{"formula": "stepwise complex formation reaction [GaF(H2O)5]²⁺ + F⁻ ⇌ [GaF2(H2O)4]⁺ + H2O in aqueous medium", "xc": "r2SCAN-D4/SMD//B3LYP-D4 with no outer waters", "remark": "the same calculation in ωB97M-V/SMD missed its lab check; the method's mean absolute error on like measurements is 8.8 log units", "log10 of the binding constant at 25 °C": 24.0}
{"formula": "reaction of [Fe(C2H3O2)(H2O)5]²⁺ with C2H3O2⁻ in water to give [Fe(C2H3O2)2(H2O)4]⁺ and H2O", "case": "ligand, in any protonation state: acetate", "xc": "PBE0-D3(BJ)/SMD//B3LYP-D4 with no outer waters", "remark": "the same calculation in ωB97M-V/SMD missed its lab check; the method's mean absolute error on like measurements is 8.8 log units", "log10 of the binding constant at 25 °C": 12.1}